Simulation summary

| Crystal | Symmetry | Theory | Remark | Result |
|---|---|---|---|---|
| MgAg6Al | P4/mmm | r2SCAN | metallic, and in good metals electrons carry most of the heat | electronic thermal conductivity by Wiedemann Franz at 300 K 130 W/(m K); bulk over shear modulus 3.51; longitudinal sound speed 4.01 km/s; transverse sound speed 1.82 km/s; mean sound speed 2.05 km/s; Debye temperature 238 K; minimum lattice thermal conductivity 0.64 W/(m K) |
| NH4ScAs2O7 | P2_1/c | r2SCAN | - | electrons per atom (filled shells, As 4s) 0.5; band centre from the valence band top (filled shells, As 4s) -8.29 eV; electrons per atom (filled shells, As 4p) 1.2; band centre from the valence band top (filled shells, As 4p) -4.42 eV; electrons per atom (filled shells, O 2p) 5.0; band centre from the valence band top (filled shells, O 2p) -2.07 eV |
| Y2RuZn2 | Immm | r2SCAN | elastically unstable | density 6.75 g/cm³ |
| YScO2Te | P2_1/m | r²SCAN shifted to the HSE06 gap | - | refractive index at 589 nm (perpendicular to the bc plane) 2.52; refractive index at 589 nm (along b) 2.57; refractive index at 589 nm (along c) 2.73 |